With rev-vdW-DF2//r2SCAN+rVV10, we obtain for AlMe2(OiPr) adsorbed on hydroxylated hexagonal La2O3(0001), with 10.0 OH per nm² (coverage 0.83 per nm², intact) (remark: not checked against measurements; one of several forms of this termination; counts from the monomer, though the vapour can be largely dimers; the surface is metastable, as it has a lower form) an adsorption energy E_ads (negative = exothermic) of -2.56 eV.

Calculations on Ta(NtBu)(NEt2)3 adsorbed on TiN(111), with a full layer of O in the places of the next N (coverage 0.68 per nm², intact) with rev-vdW-DF2 (remark: not checked against measurements; an idealized termination; a bond of the surface opens) yield an adsorption energy E_ads (negative = exothermic) of -1.82 eV.

Calculations on CO₂ adsorbed on the O-precovered (7.3 nm⁻²), Si-terminated (112) surface of tetragonal MoSi₂ (1.24 nm² cell) with optB88-vdW//rev-vdW-DF2 (remark: the same calculation in rev-vdW-DF2 missed its lab check on clean surfaces; the surface itself rearranges; the layer rearranges into a lower form than its reference; the layer has a lower arrangement that the search missed; may include a further rebuilding of the surface) yield an E_ads (negative if bound) of -1.89 eV and an E_ads − E_ads(clean surface), positive if weaker of -1.06 eV.

Calculations on SiMe3Cl adsorbed on fluorinated α-Al2O3(0001), with 15.3 bridging F per nm² (coverage 0.73 per nm², intact) with r2SCAN+rVV10 (remark: not checked against measurements) yield an adsorption energy E_ads (negative = exothermic) of -0.32 eV.

With RPBE-D3//r2SCAN+rVV10, we obtain for CF2 adsorbed on amorphous SiO2 with 4.1 Si-CH3 per nm² (coverage 0.69 per nm², intact) (remark: not checked against measurements; one small patch, and a learned potential made the glass; at best metastable, as a reacted form is lower in r2SCAN+rVV10) an adsorption energy E_ads (negative = exothermic) of -0.17 eV.

With RPBE//rev-vdW-DF2, we obtain for AlBr3 adsorbed on Al-terminated Al3Ti(110) (remark: the same calculation in rev-vdW-DF2 missed its lab check) an E_ads (negative if bound) of -1.28 eV and an E_form (ref. Al(s), HBr(g), H₂(g)) of -4.19 eV.

With RPBE//rev-vdW-DF2, we obtain for Ru(MeCp)2 adsorbed on Ru(0001) (remark: the same calculation in rev-vdW-DF2 missed its lab check) an E_ads (negative if bound) of 0.49 eV and an E_form (ref. Ru(s), CH₄(g), H₂(g)) of 14.81 eV.

With rev-vdW-DF2, we obtain for SF₆ adsorbed on Mo(110)-(2×1)-O with 0.5 ML O in threefold hollows (coverage 0.89 per nm², intact) (remark: not checked against measurements; at best metastable, as a reacted form is lower in r2SCAN+rVV10) an adsorption energy E_ads (negative = exothermic) of -0.23 eV.

With RPBE-D3//r2SCAN+rVV10, we obtain for Cl2 adsorbed on bare GaN(10-10) (coverage 1.01 per nm², intact) (remark: not checked against measurements; at best metastable, as a reacted form is lower in r2SCAN+rVV10) an adsorption energy E_ads (negative = exothermic) of -0.79 eV.

With RPBE-D3//r2SCAN+rVV10, we obtain for SiCl₄ on InP(100)-(2×2) whose top layer is P dimers, each capped by one H (coverage 0.72 per nm², intact) (remark: not checked against measurements; at best metastable, as a reacted form is lower in r2SCAN+rVV10) an adsorption energy E_ads (negative = exothermic) of -0.47 eV.

With rev-vdW-DF2//r2SCAN+rVV10, we obtain for Zr(NEtMe)4 adsorbed on bare AlN(10-10) (coverage 0.59 per nm², intact) (remark: not checked against measurements; partly dissociated, with a bond stretched by over 18%) an adsorption energy E_ads (negative = exothermic) of -5.24 eV.

Calculations on N₂H₄ on Si(100)-(2×1) with each dimer atom capped by a single F (coverage 0.85 per nm², intact) with r2SCAN+rVV10 (remark: not checked against measurements) yield an adsorption energy E_ads (negative = exothermic) of -0.82 eV.

With ωB97M-V//r2SCAN+rVV10, we obtain for OH over fluorinated rutile SnO₂(110) bearing F at 4.7 nm⁻² in terminal and 4.7 nm⁻² in bridging sites (coverage 0.78 per nm², intact) (remark: not checked against measurements; depends on the slab's thickness) an adsorption energy E_ads (negative = exothermic) of -0.49 eV.

Calculations on CH₃C(CH₂)CH₃ on the (111) surface of rhodium with rev-vdW-DF2 (remark: this method missed its lab check) yield an E_ads (negative if bound) of -1.29 eV and a reaction energy of formation from gaseous CH₄ and gaseous H₂ of 2.00 eV.

Calculations on TiCl₄ over fluorinated rutile GeO₂(110) bearing F at 5.6 nm⁻² in terminal and 5.6 nm⁻² in bridging sites (coverage 0.93 per nm², intact) with rev-vdW-DF2//r2SCAN+rVV10 (remark: not checked against measurements; depends on the slab's thickness) yield an adsorption energy E_ads (negative = exothermic) of -0.30 eV.

With rev-vdW-DF2//r2SCAN+rVV10, we obtain for MoF6 adsorbed on amorphous Si2N2O with 1.7 NH2, 3.4 OH and 3.4 NH per nm² (coverage 0.85 per nm², intact) (remark: not checked against measurements; one small patch, and a learned potential made the glass; the surface is metastable, as it has a lower form) an adsorption energy E_ads (negative = exothermic) of -0.45 eV.

Calculations on (benzene)(1,3-cyclohexadiene)ruthenium adsorbed on Si0.5Ge0.5(100)-(2×1), with one H on each dimer atom (coverage 0.82 per nm², intact) with r2SCAN+rVV10 (remark: not checked against measurements; one random arrangement of the alloy; at best metastable, as a reacted form is lower in r2SCAN+rVV10) yield an adsorption energy E_ads (negative = exothermic) of -0.59 eV.

With RPBE-D3//r2SCAN+rVV10, we obtain for TaF5 adsorbed on fluorinated monoclinic HfO2(-111), with 18.3 F per nm² (coverage 0.76 per nm², intact) (remark: not checked against measurements; counts from the monomer, though the vapour can be largely dimers; the surface is metastable, as it has a lower form; a bond of the surface opens) an adsorption energy E_ads (negative = exothermic) of -0.37 eV.

With ωB97M-V//r2SCAN+rVV10, we obtain for benzotriazole adsorbed on bare monoclinic ZrO2(-111) (coverage 0.75 per nm², intact) an adsorption energy E_ads (negative = exothermic) of -1.79 eV.

Calculations on the HN(CH₃)₂ adsorbate on the Al/Rh-terminated RhAl(110) facet with rev-vdW-DF2 (remark: this method missed its lab check) yield an E_ads (negative if bound) of -1.11 eV and a ΔE_f (vs. CH₄(g), NH₃(g), H₂(g)) of 0.78 eV.

With HSE06-D3//r2SCAN+rVV10, we obtain for Hf(OiPr)4 adsorbed on β-Si3N4(0001) with 6.0 F and 6.0 NH per nm² (coverage 0.67 per nm², intact) (remark: not checked against measurements; counts from the monomer, though the vapour can be largely dimers) an adsorption energy E_ads (negative = exothermic) of -1.19 eV.

Calculations on Ga(CH3)3 on the clean Ti (0001) face (coverage 0.84 per nm², intact) with r2SCAN+rVV10 (remark: this method missed its lab check; the slab's magnetism is unchecked; the slab's magnetism is probably much exaggerated; at best metastable, as a reacted form is lower in r2SCAN+rVV10) yield an adsorption energy E_ads (negative = exothermic) of -1.95 eV.

With optB88-vdW//rev-vdW-DF2, we obtain for CuI on the (111) surface of copper (remark: the same calculation in rev-vdW-DF2 missed its lab check) an E_ads (negative if bound) of -2.61 eV and an E_form (ref. Cu(s), HI(g), H₂(g)) of -1.02 eV.

Calculations on BuOH adsorbed on 4H-SiC(0001), with one OH on each top Si atom (coverage 1.02 per nm², intact) with HSE06-D3//r2SCAN+rVV10 (remark: not checked against measurements; an idealized termination) yield an adsorption energy E_ads (negative = exothermic) of -0.65 eV.

Calculations on the NiCl₂ adsorbate on the Al/Ni-terminated NiAl(110) facet with optB88-vdW//rev-vdW-DF2 (remark: the same calculation in rev-vdW-DF2 missed its lab check) yield an E_ads (negative if bound) of -3.09 eV and an E_form (ref. Ni(s), HCl(g), H₂(g)) of -1.82 eV.

Calculations on CH₄ surface species on a NiSi₂(111) slab with silicon termination with optB88-vdW//rev-vdW-DF2 (remark: the same calculation in rev-vdW-DF2 missed its lab check) yield an E_ads (negative if bound) of -0.16 eV.

With rev-vdW-DF2, we obtain for Al(CH3)2F adsorbed on Al-terminated RuAl(100) (remark: this method missed its lab check) an E_ads (negative if bound) of -1.90 eV and a ΔE_f [Al(s), CH₄(g), HF(g), H₂(g) reference] of -2.00 eV.

Calculations on AlMe2Cl adsorbed on diamond(111), with one H on each top C atom (coverage 1.14 per nm², intact) with ωB97M-V//r2SCAN+rVV10 (remark: not checked against measurements; counts from the monomer, though the vapour can be largely dimers) yield an adsorption energy E_ads (negative = exothermic) of -0.53 eV.

With ωB97M-V//r2SCAN+rVV10, we obtain for NF₃ adsorbed on the clean anatase TiO₂(101) surface (coverage 0.86 per nm², intact) (remark: not checked against measurements; at best metastable, as a reacted form is lower in r2SCAN+rVV10) an adsorption energy E_ads (negative = exothermic) of -0.43 eV.

With ωB97M-V//r2SCAN+rVV10, we obtain for H₂S on wurtzite ZnO(0001) fluorinated with 5.6 nm⁻² bridging F (coverage 0.92 per nm², intact) (remark: not checked against measurements; the slab has an unscreened polarization field; at best metastable, as a reacted form is lower in r2SCAN+rVV10) an adsorption energy E_ads (negative = exothermic) of -0.74 eV.

Calculations on SiCl₄ on bare C-type (bixbyite) In₂O₃(111) (coverage 0.56 per nm², intact) with rev-vdW-DF2//r2SCAN+rVV10 (remark: not checked against measurements; at best metastable, as a reacted form is lower in r2SCAN+rVV10) yield an adsorption energy E_ads (negative = exothermic) of -0.53 eV.

Calculations on ZnEt2 adsorbed on bare In0.5Ga0.5As(110) (coverage 0.51 per nm², intact) with ωB97M-V//r2SCAN+rVV10 (remark: the same calculation in r2SCAN+rVV10 missed its lab check; the alloy is an ordered stand-in) yield an adsorption energy E_ads (negative = exothermic) of -1.15 eV.